Calculated properties

aqueous [Ta(C6H12NO3)(OH)2], distorted octahedral, singlet, ligand bound by 3 alcohol O and 1 amine N; ligand, in any protonation state: triethanolamine by B3LYP-D4/C-PCM with no outer waters -> shortest bond length from Ta to the ligand's alcohol O 1.949 Å, longest bond length from Ta to the ligand's alcohol O 1.995 Å, bond length from Ta to the ligand's amine N 2.384 Å, shortest bond length from Ta to hydroxide 1.943 Å, longest bond length from Ta to hydroxide 1.991 Å